Calculated properties

DFT-r2SCAN predicts that Rh3Ca4H12(211) (space group Im-3m) (terminated by half a layer of H, with Ca2Rh2, H, 4 H and Ca2RhH2 beneath) has a work function of 3.41 eV.
DFT-r2SCAN predicts that InCa(001) (space group I4/mmm) (terminated by 2 Ca, with Ca beneath) has a work function of 2.78 eV.
DFT-r2SCAN gives the (010) surface of Ba9Nb10O30 (space group P-1) (ending in Nb (out of NbO2) over O (out of BaO), NbO (out of NbO2) and BaO) a work function of 3.11 eV.
DFT-r2SCAN gives the (111) surface of Ti3Zn3N (space group Fd-3m) (ending in 3 Zn (out of Zn3N) over Zn) a work function of 4.31 eV.
DFT-r2SCAN gives InAuTb(10-10) (space group P-62m) (terminated by half a layer of InAuTb, with In beneath) a work function of 3.98 eV.
DFT-r2SCAN predicts that the (10-10) surface of Zr6FeZn2 (space group P-62m) (ending in Zr over Zn) has a work function of 3.73 eV.
DFT-r2SCAN gives D019 Fe3Ge(10-11) (terminated by 2 Fe, with FeGe beneath) a work function of 4.08 eV.
DFT-r2SCAN predicts that AlPd3Ca2(0001) (space group R-3m) (terminated by half a layer of Al, with Ca beneath) has a work function of 2.79 eV.
DFT-r2SCAN predicts that Co3NiBaO8(10-11) (space group R-3m) (terminated by 2 O, with NiCo beneath) has a work function of 6.80 eV.
DFT-r2SCAN predicts that CoGeTe(010) (space group Pbca) (Ge-terminated, with Co beneath) has a work function of 4.78 eV.
DFT-r2SCAN gives the (100) surface of Pd5GaAs (space group P4/mmm) (ending in Pd3As over Pd2Ga) a work function of 4.90 eV.
DFT-r2SCAN predicts that A15 AlMo3(111) (space group Pm-3n) (Al-terminated, with 3 Mo beneath) has a work function of 4.21 eV.
DFT-r2SCAN gives the (100) surface of PuSn3 (space group Pm-3m) (ending in 2 Sn over PuSn) a work function of 4.49 eV.
DFT-r2SCAN gives SnPd2Dy(110) (space group Fm-3m) (SnPd2Dy-terminated, with SnPd2Dy beneath) a work function of 3.49 eV.
DFT-r2SCAN predicts that SnDyLi(0001) (space group P63mc) (terminated by half a layer of Dy, with Li beneath) has a work function of 2.27 eV.
DFT-r2SCAN predicts that PdVTi2(101) (space group P4/mmm) (V-terminated, with Ti beneath) has a work function of 3.55 eV.
DFT-r2SCAN gives CuSmSi(10-10) (space group P63/mmc) (CuSi-terminated, with CuSi beneath) a work function of 4.62 eV.
DFT-r2SCAN predicts that fluorite-type Al2Pt(100) (space group Fm-3m) (Pt-terminated, with 2 Al beneath) has a work function of 4.37 eV.
DFT-r2SCAN predicts that ZnY3N(100) (space group Pm-3m) (YZn-terminated, with Y2N beneath) has a work function of 2.52 eV.
DFT-r2SCAN predicts that Al3RhNb2(10-11) (space group P63/mmc) (terminated by 2 Al, with Rh beneath) has a work function of 4.67 eV.
DFT-r2SCAN gives Al2PdRu(110) (space group P4/mmm) (Al2PdRu-terminated, with Al2PdRu beneath) a work function of 4.83 eV.
DFT-r2SCAN predicts that Ba14LiNa14N6(111) (space group Fm-3m) (terminated by 3 Na, with Ba beneath) has a work function of 2.45 eV.
DFT-r2SCAN gives CoCrP(210) (space group Pnma) (P-terminated, with Cr beneath) a work function of 4.65 eV.
DFT-r2SCAN predicts that the (110) surface of Mg2Pt (space group I4/mcm) (ending in half a plane of Mg over Mg) has a work function of 3.47 eV.